DFT results

At the PET-MAD-S 1.6 (machine-learned potential) level, Sn substituting for Sc (site 2 of 2) in Sc2S3 in Fddd (1 in 16) shows a substitution energy E_sub of 4.86 eV.